DFT results

Within DFT (r2SCAN), the (001) surface of CoTi2S4 (C2/m) (5.1 Å film) is found to have a computed band gap of 0.00 eV. Within N12-SX, Mg4VO5 (I4/m) (remark: not the ground state) is found to have a computed band gap of 2.81 eV.